First-principles data

Within SevenNet-0 (machine-learned potential), Hf2CuGe2 [C2/m] is found to have a lowest q = 0 optical phonon frequency ν$_{opt}$ (minus sign if imaginary) of 48.75 cm-1.

A freestanding sheet of Sb$_3$AsSe$_6$ [P2$_1$/m, #11] (layer number N = 1) was studied in r²SCAN+D4, where its CBM depth below vacuum equals 4.30 eV.

Mo$_6$TaTi$_2$ [C2/m, #12] was studied in optB88-vdW, where its D(E) averaged from about 0.2 eV below to about 0.2 eV above E$_F$ equals 0.856 states/eV per atom.

Sn$_6$In$_2$CuAu$_3$ [P-3m1, #164] was studied in DFT (r2SCAN), where its average volume per atom equals 24.3 A^3/atom.

A neutral Ti vacancy in Al$_2$Ti [P6$_3$/mmc, #194] (periodic cell with 36 atoms) was studied in revTPSS, where its D(E) averaged from about 0.4 eV below to about 0.4 eV above E$_F$ equals 0.513 states/eV per atom.

The (11-20) surface of W2TiSiC4 [P3m1] (8.0 Å film) was studied in DFT (r2SCAN), where its CBM depth below vacuum equals 4.37 eV.

Hf$_6$CN$_5$ [Cmmm, #65] was studied in DFT (r2SCAN), where its average volume per atom equals 11.7 A^3/atom.

A neutral Zn vacancy in ZnCd$_3$S$_2$Te$_2$ [Pm, #6] (periodic cell with 32 atoms) was studied in optB88-vdW, where its computed width of the largest electronic gap close to E$_F$ equals 0.678 eV and its computed gap between the highest occupied and lowest unoccupied levels equals 0.000 eV.

Within DFT (r2SCAN), the (100) TiZrAs surface [I4/mmm, #139] (thickness t = 7.5 Å) is found to have a surface energy σ of 1.98 J m-2.

Within HSE12s, the (010) Y$_6$AsSe$_5$ surface [C2/m, #12] (thickness t = 6.0 Å) (remark: doubtful) is found to have a D(E) averaged from about 0.2 eV below to about 0.2 eV above E$_F$ of 0.458 states/eV per atom.

the (11-20) IrMgRbCl$_6$ surface [P312, #149] (thickness t = 6.3 Å) was studied in hybrid DFT (HSE06), where its surface energy σ equals 0.34 J m-2.

The (001) surface of Pb2CdTe3 [Immm] (19.9 Å film) was studied in DFT-PBEsol, where its CBM depth below vacuum equals 4.23 eV.

Nb3ReSe8 [Cm] was studied in PBEsol+DMFT, where its largest long-lived d-shell local moment in the paramagnetic state equals 0.269 μB, its maximum short-time (τ = 0) d-shell moment equals 1.712 μB and its ratio of the quasiparticle effective mass to the band mass equals 1.151.

Within hybrid DFT (HSE06), the (100) AuCuRb$_2$Cl$_6$ surface [I4/mmm, #139] (thickness t = 10.5 Å) is found to have a computed bandgap energy of 1.57 eV.

the (110) Hf$_5$CN$_4$ surface [I4/mmm, #139] (thickness t = 9.0 Å) was studied in DFT (LDA) (remark: doubtful: it includes the strain energy of another functional's geometry), where its surface energy σ equals 2.06 J m-2.

ZnAuCa$_4$ [P4/mmm, #123] was studied in PBEsol+D3(BJ), where its D(E) averaged from about 0.4 eV below to about 0.4 eV above E$_F$ equals 0.811 states/eV per atom.

A neutral S vacancy (site 1 of 5) in a sheet of Sn$_4$GeS$_5$Se$_5$ (periodic cell with 30 atoms) was studied in DFT-PBEsol (remark: doubtful: the moment doesn't fit the electron count, so bands are partly filled on this k-mesh), where its total magnetic moment per cell equals 0.667 μB and its largest local spin magnetic moment μ$_{spin}$ equals 0.097 μB.

Within HLE16, Lu substituting for Ba in NiAs-type BaO [P63/mmc] (1 in 18) (remark: doubtful) is found to have a total magnetic moment per cell of 0.248 μB and a largest local spin magnetic moment μ$_{spin}$ of 0.011 μB.

Within SCAN+rVV10, a neutral S-on-Se antisite (site 1 of 7) in Cd6Zn2SSe7 [P3m1] (48-atom cell, from the pure elements) (remark: doubtful: it includes the strain energy of another functional's geometry) is found to have a ΔE$_f$ of -0.09 eV.

the (001) Ni$_3$Ti$_2$ surface [Cmcm, #63] (thickness t = 6.4 Å) was studied in DFT (r2SCAN), where its surface energy σ equals 2.02 J m-2.

the (100) Pt$_2$FeTi surface [I4/mmm, #139] (thickness t = 5.8 Å) was studied in DFT (r2SCAN) (remark: doubtful), where its mean nearest-neighbor separation equals 2.688 angstrom, its distance between the top and bottom atomic planes of the slab equals 3.964 angstrom and its separation of the closest pair of atoms equals 2.672 angstrom.

Within DFT-PBEsol, the (100) BeSr$_2$P$_2$ surface [Cmc2$_1$, #36] (thickness t = 7.9 Å) is found to have an ionization potential of 3.84 eV.

AgYSrSTe$_2$ [Cmcm, #63] was studied in DFT (r2SCAN), where its average volume per atom equals 28.1 A^3/atom.

Within hybrid DFT (HSE06), an Ag substitutional on vanadium in VTaO$_5$ [Pnma, #62] (1 in every 4 substituted) is found to have a computed width of the largest electronic gap close to E$_F$ of 1.642 eV, a computed gap between the highest occupied and lowest unoccupied levels of 1.642 eV, a total magnetic moment per cell of 2 μB and a largest local spin magnetic moment μ$_{spin}$ of 0.425 μB.